Simulation summary

rhombohedral Al2In5Sb7 (R3m) / PET-OMat-S (machine-learned potential) / bulk modulus K: 39 GPa